DFT results

Formula	Symmetry	Case	experimental value	Method	Formation energy [eV per atom]
Ni	-	-	-	PBEsol	0.0
ClGdH2	#166	-	-	r²SCAN+rVV10	-1.4
Fe-Ga compound FeGa4	#229	-	-	r2SCAN	-0.1
Y-Zr-Fe compound YZrFe4	#216	-	-	r2SCAN	-0.1
InSbO4	P21/c	-	-	r2SCAN	-1.7
Fe4NaSb12 skutterudite	-	-	-	r2SCAN	0.0
Ga2Si2O7	C2/c	-	-	r2SCAN	-2.6
Ta-Au compound Ta2Au	#69	-	-	r2SCAN	-0.1
Sr-Al compound Sr2Al	#12	-	-	optB86b-vdW	-0.1
Na2NpSe3	C2/m	-	-	r²SCAN+rVV10	-1.6
Hf2ZnN (hafnium zinc nitride)	#63	-	-	r2SCAN	-1.1
CuCd2GaTe4 (copper cadmium gallium telluride)	#121	-	-	HSE06+D3	-0.4
Al2GeS	#122	-	-	r²SCANh	-0.5
Ga2Mg2S3Te2	#164	-	-	HSE06	-1.0
Bi2CoO6	P321	-	-	r2SCAN	-1.1
TaW7	P4/mmm	-	-	r2SCAN	-0.1
LaTa2O6	C2/m	-	-	r2SCAN	-3.2
Li2ZrCl6 (lithium zirconium chloride)	#162	-	-	r2SCAN	-2.1
V2B (vanadium boride)	#140	-	-	r2SCAN	-0.6
Fe-Co-Ga compound Fe3Co4Ga	#166	-	-	r2SCAN	-0.2
Na3Pt4Ge4 (sodium platinum germanide)	#217	-	-	r2SCAN	-0.6
AsPSnZn	#24	-	-	r2SCAN	-0.3
phenakite-type Li2O4Se	-	-	formation enthalpy = -1127.7 kJ/mol (single crystal, 298.15 K, solution calorimetry)	r2SCAN	-1.6
Na-Li-Pb compound NaLi2Pb3	#191	-	-	r2SCAN	-0.2
AlNb3N4	Pm-3m	-	-	PBEsol	-1.0
Sc4Cr2O9 (scandium chromium oxide)	#165	-	-	r²SCAN+U	-3.4
LiFeP	P4/nmm	-	-	r2SCAN	-0.6
HfTi2Ge (hafnium titanium germanide)	#63	-	-	r2SCAN	-0.6
GeNb2O6	#9	-	-	r²SCAN+rVV10	-2.6
double perovskite MgO6Sm2Ti	-	-	-	r²SCAN+U	-3.6
NdBi2	Cmcm	no spin	-	r²SCAN+rVV10	-0.8
ZnAl2SnP4 (zinc aluminum tin phosphide)	#121	-	-	r2SCAN	-0.5